GaAl3N3Bi in P3m1
functional: BEEF-vdW
density of electronic states g(E) within roughly 0.2 eV on either side of the Fermi level: 0.168 states/eV per atom

Mg2ZrN2 in P-3m1, -3% [0001] uniaxial strain
functional: LDA
density of electronic states g(E) within roughly 0.2 eV on either side of the Fermi level: 0.243 states/eV per atom

TiGaSi in Cmcm, +2.4% biaxial strain in the (001) plane, other dimensions held
functional: r²SCAN+SOC
density of electronic states g(E) within roughly 0.2 eV on either side of the Fermi level: 0.501 states/eV per atom
energy relative to the unstrained structure: 14.06 meV per atom
average in-plane stress (tensile positive): 5.973 GPa

Au2CuAl in P4/mmm
functional: r2SCAN
density of electronic states g(E) within roughly 0.2 eV on either side of the Fermi level: 0.253 states/eV per atom
mean Fermi velocity ⟨v_F⟩: 11.55 10⁵ m/s
unscreened plasma energy averaged over polarisation directions: 8.292 eV
ω_p (basal plane): 8.426 eV
bare c-axis plasma frequency ω_p,c: 8.018 eV
ρ × λ (directional average): 8.869 10⁻¹⁶ Ω m²

CaLa in P-3m1
functional: LDA (VWN)
density of electronic states g(E) within roughly 0.2 eV on either side of the Fermi level: 1.634 states/eV per atom
mean Fermi velocity ⟨v_F⟩: 2.156 10⁵ m/s

LaSn in Cmcm
functional: LAK
density of electronic states g(E) within roughly 0.2 eV on either side of the Fermi level: 0.672 states/eV per atom
mean Fermi velocity ⟨v_F⟩: 3.910 10⁵ m/s

Ag2CuAsTe4 in I-4, -1% biaxial strain in the (110) plane
functional: r2SCAN
density of electronic states g(E) within roughly 0.2 eV on either side of the Fermi level: 0.210 states/eV per atom
energy relative to the unstrained structure: 1.306 meV per atom
average in-plane stress (tensile positive): -0.717 GPa

IrGa2 in Fm-3m
functional: r2SCAN
density of electronic states g(E) within roughly 0.2 eV on either side of the Fermi level: 0.410 states/eV per atom
mean Fermi velocity ⟨v_F⟩: 9.097 10⁵ m/s
unscreened plasma energy averaged over polarisation directions: 7.649 eV
ρ × λ (directional average): 8.656 10⁻¹⁶ Ω m²